DFT results

Compound, Space group, System, Theory, Remark, Result
Ir8Pt, I4/mmm, "(100) surface, 8.1 Å film", HSE06 hybrid DFT, -, calculated Eg 0.0 eV
ScTi2PtN, I4/mcm, "(100) surface, 5.7 Å film", GAM, doubtful: it includes the strain energy of another functional's geometry, surface energy σ 2.0 J/m^2